{"compound": "niobium tungsten hafnium oxide Nb₂WHfO₈", "space_group": "Cmmm", "system": "same cell size and shape as Nb₂WTiO₈", "method": "r²SCAN", "electronic density of states near the Fermi level (within about 0.4 eV) [states/eV per atom]": 0.426}
{"compound": "Co-Ni-Ta-Ti compound Co₆NiTa₂Ti₂", "space_group": "P3m1", "method": "r2SCAN+rVV10", "electronic density of states near the Fermi level (within about 0.4 eV) [states/eV per atom]": 0.853}